compound & space group & theory & remark & result \\
\hline
Sr$_{4}$MgAsP$_{7}$ & #8 & DFT-r2SCAN & doubtful & hole mass (harmonic mean over directions) 0.907 m_e \\
half-Heusler TiIrSb & F-43m & DFT-r2SCAN & - & hole mass (harmonic mean over directions) 0.543 m_e \\
Lu4N2TeSSe & Cm & DFT-PBEsol & doubtful & hole mass (harmonic mean over directions) 0.372 m_e \\
AuLiCuPSe$_{4}$ & #82 & mTASK & doubtful & hole mass (harmonic mean over directions) 0.661 m_e \\
C$_{2}$Br$_{4}$S$_{2}$ & #14 & r2SCAN+D3(BJ) & doubtful & hole mass (harmonic mean over directions) 3.213 m_e \\
Zn$_{3}$Zr$_{2}$TiN$_{6}$ & #12 & r2SCAN+SOC & - & hole mass (harmonic mean over directions) 0.540 m_e \\
RbSnH & Ama2 & DFT-r2SCAN & - & hole mass (harmonic mean over directions) 0.713 m_e; shear modulus (Hill average) 7.97 GPa; Young's modulus (Hill average) 20.26 GPa; Poisson's ratio (Hill average) 0.271; longitudinal speed of sound in a polycrystal 2.624 km/s \\
TeSe$_{3}$O & #1 & DFT-PBEsol & doubtful & hole mass (harmonic mean over directions) 0.774 m_e \\